DFT results

Compound & Space group & Case & Theory & Remark & Axial ⁹¹Zr hyperfine coupling b (A∥ = a + 2b) [MHz] \\
\hline
monoclinic zirconium dioxide & P2$_1$/c, no. 14 & nearest-neighbor Ti$_{Zr}$–N$_{O}$ pair, charge +2, spin 1/2, on the O site with 3 Zr at a mean 2.09 Å, about C1 symmetry, nucleus: Zr with 6 O at 2.05 to 2.27 Å and 1 N at 2.37 Å, 2.37 Å from the atom with the most spin & hybrid DFT (HSE06) & hardly checked against measurements for such a metal; the isotropic part lacks core polarization & 0.37 \\
ordered Hf$_{0.5}$Zr$_{0.5}$O$_2$ & Pc, no. 7 & nearest-neighbor H$_{i}$–La$_{Hf}$ pair, polar orthorhombic phase, Hf and Zr in alternate (001) planes, charge +1, spin 1/2, about C1 symmetry, nucleus: Zr with 7 O at 2.02 to 2.30 Å, 4.01 Å from the atom with the most spin & hybrid DFT (HSE06) & a lower, rearranged state exists; the isotropic part lacks core polarization & -5.55 \\
zircon (ZrSiO$_4$) & - & Al$_{Si}$, charge 0, spin 1/2, about Cs symmetry, nucleus: Zr with 8 O at 2.10 to 2.36 Å, 2.36 Å from the atom with the most spin & r²SCAN on HSE06 geometries & a lower, rearranged state exists; the isotropic part lacks core polarization; in a test radical the isotropic part was over 25% off the all-electron value & 0.42 \\